An O atom (neighbours Ga at 1.82 Å (which has 4 O), Ga at 1.84 Å (4 O), Ga at 1.98 Å (5 O)) in amorphous ternary oxide containing gallium and zinc in a mole ratio of 5 to 1 (defect-free, quenched sample 1, 1 eV broadening, energy scale calibrated to ZnO's measured peak) was studied in r²SCAN with half a core hole (remark: such values missed their lab check; a learned potential made the glass), where its leading-edge position of the O K-edge XAS at σ$_{abs}$ = 0.25 Mb equals 532.86 eV, its center of gravity of the O K-edge absorption from 528 to 548 eV equals 539.59 eV, its 1st peak energy in O K-XANES (of 3 peaks) equals 534.4 eV, its O K-edge absorption peak energy (2nd of 3 peaks) equals 537.6 eV and its O K-edge absorption peak energy (3rd of 3 peaks) equals 541.1 eV.

Within hybrid DFT (HSE06), an O vacancy near the Al$_{2}$O$_{3}$/In-terminated InP(001) interface (0.7 Å into the amorphous Al2O3 from interface 2, the lower cation-terminated (001) face of InP against Al2O3, at a site bonded to 2 Al + 1 In) (remark: one site in one model; a lower structure may be missing; this method missed its lab check) is found to have an effective correlation energy U for defect charge q = +1 of -0.39 eV.